DFT results

formula, case, functional, remark, maximum site-projected spin moment [μB]
orthorhombic perovskite scandium aluminate, "carbon substituting for oxygen (C_{O}) (site 1 of 2), 8.33% C doping", r2SCAN, doubtful: two programs disagree under PBEsol, 1.063